Simulation summary

With HSE06 hybrid DFT, we obtain for MoZrTa2Si2 (space group Fmm2) a cell volume per atom of 16 A^3/atom.
Calculations on ScTiCo4Al2 (space group P4/mmm) with MACE-MPA-0 (machine-learned potential) yield a cell volume per atom of 13 A^3/atom.
With DFT (PBEsol), we obtain for tetragonal Pd<sub>2</sub>Fe<sub>3</sub> (space group I4/mmm) a cell volume per atom of 13 A^3/atom.
Calculations on orthorhombic SnCdGeO<sub>4</sub> (space group Pmc2<sub>1</sub>) with MACE-MPA-0 (machine-learned potential) (remark: doubtful: it relaxed to a cell whose proportions differ from the given one's by over 8%) yield a cell volume per atom of 14 A^3/atom.